Calculated properties

Within transition-state theory on HSE06-D3(BJ)//r²SCAN+rVV10, MoCl5 adsorbed on amorphous SiO₂ surface with 4.1 F atoms per nm² (in-plane cell area 1.45 nm², pressure of the gas 10 Pa) (remark: not checked against measurements; one patch of a glass that a learned potential made; the slab has a lower form) is found to have a lg θeq for molecular adsorption at 250 °C, with no reactions considered of -5.6.
H2 adsorbed on a full inhibitor layer of 3-hexyne (bound by hexyne → C6H9* + ½ H2; 3.2 per nm²) on bare ruthenium(0001) (in-plane cell area 1.57 nm², pressure of the gas 10 Pa) was studied in transition-state theory on r²SCAN+rVV10 (remark: this method missed its lab check on layers' densities and losses), where its lg θeq for molecular adsorption at 250 °C, with no reactions considered equals -6.8.
Tricarbonyl(cycloheptatriene)molybdenum adsorbed on a full inhibitor layer of acetylacetone (enol) (bound by Hacac + OH* → C5H7O2* + H2O; 3.6 per nm²) on a-Al₂O₃ with a surface OH coverage of 7.2 per nm² (in-plane cell area 1.11 nm², pressure of the gas 10 Pa) was studied in transition-state theory on rev-vdW-DF2//r²SCAN+rVV10 (remark: not checked against measurements; one patch of a glass that a learned potential made; the slab has a lower form; with estimated vibrations), where its lg θeq for molecular adsorption at 250 °C, with no reactions considered equals -9.1.
Within transition-state theory on r²SCAN+rVV10, HfCl4 adsorbed on a full inhibitor layer of acetic acid (bound by AcOH + OH* → C2H3O2* + H2O; 6.7 per nm²) on a-HfO₂ with a surface OH coverage of 6.7 per nm² (in-plane cell area 1.19 nm², pressure of the gas 10 Pa) (remark: not checked against measurements; one patch of a glass that a learned potential made; with estimated vibrations) is found to have a lg θeq for molecular adsorption at 250 °C, with no reactions considered of -0.6.
Within transition-state theory on optB88-vdW//r²SCAN+rVV10, MoCl5 adsorbed on a full inhibitor layer of 1,3-dimethylimidazol-2-ylidene (bound by IMe → C5H7N2* + ½ H2; 2.6 per nm²) on bare molybdenum(110) (in-plane cell area 1.54 nm², pressure of the gas 10 Pa) (remark: not checked against measurements; with estimated vibrations) is found to have a lg θeq for molecular adsorption at 400 °C, with no reactions considered of 0.0.
(benzene)(1,3-cyclohexadiene)ruthenium adsorbed on a full inhibitor layer of bis(dimethylamino)dimethylsilane (bound by SiMe2(NMe2)2 → SiC4H12N* + C2H6N*; 1.1 per nm²), less one molecule per cell, on bare (100) face of TiN (in-plane cell area 1.78 nm², pressure of the gas 10 Pa) was studied in transition-state theory on rev-vdW-DF2//r²SCAN+rVV10 (remark: not checked against measurements; with estimated vibrations), where its lg θeq for molecular adsorption at 250 °C, with no reactions considered equals -7.2.
Within transition-state theory on rev-vdW-DF2//r²SCAN+rVV10, H2O adsorbed on a full inhibitor layer of ethanethiol (bound by EtSH → C2H5S* + ½ H2; 6.1 per nm²) on bare copper(111) (in-plane cell area 1.48 nm², pressure of the gas 10 Pa) (remark: r2SCAN+rVV10 missed its lab check on layers' densities and losses) is found to have a lg θeq for molecular adsorption at 250 °C, with no reactions considered of -8.5.
Within transition-state theory on rev-vdW-DF2//r²SCAN+rVV10, (cyclopentadienyl)tris(dimethylamido)hafnium adsorbed on a full inhibitor layer of butylamine (bound by BuNH2 → C4H10N* + ½ H2; 6.1 per nm²) on bare W(110) (1.48 nm² cell, gas at 10 Pa) (remark: not checked against measurements; with estimated vibrations) is found to have a lg θeq for molecular adsorption at 250 °C, with no reactions considered of -11.0.